Calculated properties

With LAK on r²SCAN geometries, we obtain for a Ga atom (bonded to 4 O at 1.82 to 1.85 Å) in low-density a-InGaZnO4 model with ρ = 4.75 g·cm⁻³ (non-defective cell, melt-quench realization 6) (remark: such values missed their lab check; a learned potential made the glass) a NQCC C_Q for Ga-71 of 10.2 MHz.